{"formula": "IrSbP", "sg": "#14", "case": "evaluated at temperature T = 300 K", "xc": "DFT (r2SCAN)", "lattice thermal conductivity (κl) along [100] [W/(m·K)]": 32, "κL along b [W/(m·K)]": 35, "lattice part of the thermal conductivity along c [W/(m·K)]": 36}
{"formula": "Ba2Zn2P3", "sg": "C2/m", "case": "at 300 K", "xc": "r²SCAN+rVV10", "ω at 50% κph accumulation (100 nm grains) [cm-1]": 49, "ω at 90% κph accumulation (100 nm grains) [cm-1]": 151}
{"formula": "Zr₂N (zirconium nitride)", "sg": "#141", "xc": "DFT (r2SCAN)", "dimensionless electron–phonon coupling (EPC) strength λ": 0.48, "relative contribution of the three lowest phonon branches to λ [%]": 35, "superconducting transition temperature [K]": 1.2, "anisotropic superconducting transition temperature [K]": 1.4, "superconducting transition temperature from the McMillan formula [K]": 1.5, "Allen-Dynes superconducting critical temperature [K]": 1.5}
{"formula": "Ag₂BeGeS₄", "sg": "#82", "xc": "DFT (r2SCAN)", "largest electro-optic tensor element rij [pm/V]": 4.21, "max. electro-optic FOM (n³r) [pm/V]": 69.0, "maximum n³r/ε with ε along the applied field [pm/V]": 7.59}
{"formula": "V₄O₉ (vanadium oxide)", "sg": "#62", "xc": "r²SCAN+U", "net magnetic moment μ [μ_B/atom]": 0.15}
{"formula": "YAgW₂O₈ (yttrium silver tungsten oxide)", "sg": "#12", "xc": "DFT (r2SCAN)", "V/N [Å3/atom]": 12.7}
{"formula": "Mg₂HgSe₃ (magnesium mercury selenide)", "sg": "#9", "case": "electrons as charge carriers", "xc": "HSE06 + spin-orbit coupling", "Seebeck coefficient α for a doping density of 1e+18/cm³ at 600 K [μV/K]": -367, "Seebeck coefficient α for a doping density of 1e+19/cm³ at 600 K [μV/K]": -181, "Seebeck coefficient α for a doping density of 1e+20/cm³ at 600 K [μV/K]": -57}
{"formula": "Sr₂Bi₂O₂S₃", "sg": "#12", "case": "evaluated at temperature T = 300 K", "xc": "DFT (r2SCAN)", "median group velocity of heat-carrying phonons along the direction of highest thermal conductivity [km/s]": 1.5, "median heat-carrier lifetime in the most thermally conductive direction [ps]": 3.2}
{"formula": "o-dysprosium manganite", "case": "evaluated at temperature T = 300 K", "xc": "r²SCAN+U", "wavenumber below which vibrational modes carry 50% of the heat current [cm-1]": 63, "wavenumber below which vibrational modes carry 90% of the heat current [cm-1]": 346}
{"formula": "Mg₂AlSbO₆", "sg": "#146", "case": "holes in the valence band", "xc": "HSE06 + spin-orbit coupling", "Seebeck coefficient α for a doping density of 1e+18/cm³ at 300 K [μV/K]": 732, "Seebeck coefficient α for a doping density of 1e+19/cm³ at 300 K [μV/K]": 534, "Seebeck coefficient α for a doping density of 1e+20/cm³ at 300 K [μV/K]": 338, "Seebeck coefficient α for a doping density of 1e+21/cm³ at 300 K [μV/K]": 157}
{"formula": "NiPdPt₂O₆ (nickel palladium platinum oxide)", "sg": "#65", "xc": "r²SCAN+U and HSE06", "highest longitudinal-optic (LO) polar mode frequency [cm-1]": 750}
{"formula": "BaCaAg2P2", "sg": "P-3m1", "xc": "HSE06 + spin-orbit coupling", "ratio of electrical conductivity to relaxation time at 300 K without doping [×10¹⁸ per Ω m s]": 5.2e-05, "ratio of electrical conductivity to relaxation time at 600 K without doping [×10¹⁸ per Ω m s]": 0.035, "ratio of electrical conductivity to relaxation time at 900 K without doping [×10¹⁸ per Ω m s]": 0.39}